* LaScRhSi2 [I-4m2]: PBEsol (remark: without LO-TO splitting) highest phonon wavenumber at q = 0 (without LO–TO splitting) 386 cm⁻¹
* Ba4IrCuZn2 [P-6m2], (11-20) surface, 11.1 Å film: HSEsol mean density of states in a window of roughly ±0.2 eV centred on EF 0.508 states/eV per atom
* CdZn4O5 (cadmium zinc oxide) [I-4], (100)-oriented surface, 14.7 Å film: HSE03 ionisation energy 6.62 eV
* Co3AgCu2 intermetallic [P3m1]: HSE06 mean density of states in a window of roughly ±0.2 eV centred on EF 0.346 states/eV per atom, spin polarization ratio near the Fermi energy -39.35 %, maximum site-projected spin moment 2.147 μ_B
* Ni2CuSb (nickel copper antimonide) [Fm-3m], (110)-oriented surface, 6.3 Å film: SevenNet-l3i5 (machine-learned potential) E_surf 0.82 J/m²
* BaGa2Se4 (barium gallium selenide) [Cccm], P_Se (site 1 of 2), 1 in 16: PBEsol (remark: doubtful: the moment doesn't fit the electron count, so bands are partly filled on this k-mesh) calculated maximum gap around the Fermi energy 1.086 eV, calculated E_LUMO − E_HOMO 0.000 eV
* TiAg2 intermetallic [P6/mmm], (10-11)-oriented surface, 11.1 Å film: rev-vdW-DF2 work function 4.54 eV
* Ni2Al5 [C2/c], (001) surface, 9.9 Å film: HSE03 work function 4.45 eV